When the reaction AsH2* + H* → AsH* + H2(g) (elimination from an adsorbed fragment; the group's H leaves with the other site's H) at two bonded surface atoms (Ge-AsH2 and Ge-H) on otherwise H-covered Si(110) (1.25 nm² cell) is calculated with HSE06-D3(BJ)//r²SCAN+rVV10 (remark: its k-points omit Γ, so the gap may be too wide; the path's product lies well above the lowest), the computed gap of the thin slab with its surface states (after the step, with any gaseous product gone) is 1.41 eV, the highest occupied level of the slab (after the step, with any gaseous product gone, relative to vacuum) is -5.26 eV and the lowest unoccupied level of the slab (after the step, with any gaseous product gone, relative to vacuum) is -3.85 eV.
When the etch step (*Ge)2(*GeH)Ge• + COF2(g) → (*Ge)2(*GeH)GeF + COF(g) (the dangling bond taking F from COF2) on H-Ge(100) surface (2×1, 1 H on each dimer atom) (A_cell = 1.28 nm²) is calculated with r²SCAN+rVV10 (remark: its k-points omit Γ, so the gap may be too wide), the computed gap of the thin slab with its surface states (before the step) is 0.73 eV, the computed gap of the thin slab with its surface states (at the transition state) is 0.68 eV and the computed gap of the thin slab with its surface states (after the step, with any gaseous product gone) is 1.39 eV.